Calculated properties

crystal, system, method, remark, result
tetragonal (P42/nmc) ZrO2 with uncompensated O vacancies on 1.56% of the O sites, "variable-cell relaxation to zero stress, Zr32O63 supercell", r²SCAN+rVV10, -, mean net Bader charge of Zr 2.66 e; mean net Bader charge of O -1.35 e
"Zr:HfO2, tetragonal P42/nmc, 25% cation-site substitution, dopants ordered into adjacent cation planes in turn perpendicular to the polar-phase b axis", "variable-cell relaxation to zero stress, Hf24Zr8O64 supercell", r²SCAN+rVV10, -, mean net Bader charge of Zr 2.70 e; mean net Bader charge of Hf 2.74 e; mean net Bader charge of O -1.36 e
monoclinic (P21/c) ZrO2, "clamped to the polar phase's (101) plane at -2% biaxial strain, in its own lowest orientation", r²SCAN+rVV10, the monoclinic phase is strongly distorted, mean net Bader charge of Zr 2.69 e; mean net Bader charge of O -1.35 e
"non-polar orthorhombic (Pbcn) HfO2 with Zr on 50% of the cation sites, with the dopants filling adjacent cation planes in turn, normal to the polar phase's b axis", "variable-cell relaxation to zero stress, Hf16Zr16O64 supercell", r²SCAN+rVV10, -, mean net Bader charge of Zr 2.71 e; mean net Bader charge of Hf 2.74 e; mean net Bader charge of O -1.36 e
"ZrO2, tetragonal, S.G. P42/nmc, N on 3.12% of anion sites, compensating O vacancies on 1.56% of O sites", "variable-cell relaxation to zero stress, Zr32O61N2 supercell", r²SCAN+rVV10, -, mean net Bader charge of Zr 2.68 e; mean net Bader charge of O -1.35 e; mean net Bader charge of N -1.74 e
tetragonal (P42/nmc) ZrO2 with uncompensated O vacancies on 1.56% of the O sites, "Zr32O63 cell, energetically most favorable orientation of this phase when held to the polar phase's (111) plane at +2% equibiaxial strain", r²SCAN+rVV10, -, mean net Bader charge of Zr 2.66 e; mean net Bader charge of O -1.35 e
"non-polar orthorhombic (Pbcn) HfO2 with Zr on 75% of the cation sites, with the dopants filling adjacent cation planes in turn, normal to the polar phase's c axis", "stress-free, Zr24Hf8O64 cell", r²SCAN+rVV10, -, mean net Bader charge of Zr 2.70 e; mean net Bader charge of Hf 2.74 e; mean net Bader charge of O -1.36 e